Calculated properties

compound & space group & case & functional & result \\
\hline
BiSb3Te6 & Cm & +3% biaxial strain in the (100) plane & PBE+D3(BJ) & elastic strain energy 6.993 meV atom⁻¹; average in-plane stress (tensile positive) 1.129 GPa \\
cubic cesium antimonide & Fm$\bar{3}$m & -2% uniaxial strain along [110] & r2SCAN meta-GGA & elastic strain energy 0.701 meV atom⁻¹; uniaxial stress σ (positive in tension) -0.210 GPa \\
CdSeMoO$_{6}$ & - & ultrathin sheet, -1.5% biaxial strain in its plane & r2SCAN meta-GGA & elastic strain energy 3.381 meV atom⁻¹; mean in-plane stress (σ$_{xx}$ + σ$_{yy}$)/2 (negative in compression) -2.161 N/m \\
SnSi$_{2}$Ge$_{3}$ & Imm2 & +1.2% biaxial strain in the (001) plane & DFT (PBE) & elastic strain energy 2.507 meV atom⁻¹; average in-plane stress (tensile positive) 1.352 GPa \\
In6SbBi5 & Pmm2 & +2% biaxial strain in the (001) plane & DFT (PBE) & elastic strain energy 4.728 meV atom⁻¹; average in-plane stress (tensile positive) 1.210 GPa \\
niobium disulfide (NbS$_{2}$) & - & ultrathin sheet, +1.5% biaxial strain in its plane & MACE-MPA-0 (machine-learned potential) & elastic strain energy 4.233 meV atom⁻¹; mean in-plane stress (σ$_{xx}$ + σ$_{yy}$)/2 (negative in compression) 1.354 N/m \\
NaSbSeTe & - & ultrathin sheet, -2.4% uniaxial strain along a shortest lattice vector & DFT (PBEsol) & elastic strain energy 3.025 meV atom⁻¹; uniaxial stress (tension positive) -1.720 N/m \\
copper cobalt tin selenide (Cu$_{2}$CoSnSe$_{4}$) & Fmm2 & +2.25% shear strain between [100] and [010] & PET-OMat-S (machine-learned potential) & elastic strain energy 0.521 meV atom⁻¹; τ$_{shear}$ 0.310 GPa \\
8H-silicon carbide & P6$_{3}$mc & -0.75% biaxial strain in the (0001) plane & CHGNet 0.3.0 (machine-learned potential) & elastic strain energy 1.070 meV atom⁻¹; average in-plane stress (tensile positive) -2.211 GPa \\
rock-salt strontium oxide & - & -1% uniaxial strain along [001] & CHGNet 0.3.0 (machine-learned potential) & elastic strain energy 0.692 meV atom⁻¹; uniaxial stress σ (positive in tension) -1.310 GPa \\
ordered Sn$_{0.25}$Si$_{0.75}$O$_{2}$ & P3 & +3% biaxial strain in the (0001) plane, other dimensions held & PET-OMAD-S (machine-learned potential) & elastic strain energy 6.559 meV atom⁻¹; average in-plane stress (tensile positive) 2.728 GPa \\
SnGeSi$_{10}$ & Cm & -1.2% biaxial strain in the (010) plane & MACE-MPA-0 (machine-learned potential) & elastic strain energy 3.223 meV atom⁻¹; average in-plane stress (tensile positive) -1.986 GPa \\